Computed values

## isolated slab with 8 metal-atom layers built from bulk P42/nmc HfO2 in the (112) orientation, 1 adsorbed HF per face per 36 Å² surface unit cell, indices based on a 3.6 × 3.6 × 5.2 Å unit cell
r2SCAN+rVV10 results
remark: not checked against measurements; it may have no barrier to the lower form; only metastable
effective coordination number in cation layer 1 from the surface, averaged over both faces: 5.6
effective coordination number in cation layer 2 from the surface, averaged over both faces: 6.1
effective coordination number in cation layer 3 from the surface, averaged over both faces: 7.2
effective coordination number in cation layer 4 from the surface, averaged over both faces: 6.4

## unsupported (110) nanosheet comprising 8 cationic layers of m-ZrO2 (P21/c), H2O uptake: 1 per 39 Å² per face
r2SCAN+rVV10 results
remark: not checked against measurements
effective coordination number in cation layer 1 from the surface, averaged over both faces: 5.9
effective coordination number in cation layer 2 from the surface, averaged over both faces: 6.7
effective coordination number in cation layer 3 from the surface, averaged over both faces: 6.7
effective coordination number in cation layer 4 from the surface, averaged over both faces: 6.7

## free-standing (111) slab of polar orthorhombic (Pca21) Hf0.5Zr0.5O2 with 2 cation layers, P along c, Hf and Zr ordered on alternate planes, F substituted for 4 O per 45 Å² on each face, 2 F per O removed
r2SCAN+rVV10 results
remark: not checked against measurements; it may have no barrier to the lower form; only metastable
cation layer 1 effective coordination number (layers numbered from the +P face): 6.7
cation layer 2 effective coordination number (layers numbered from the +P face): 6.5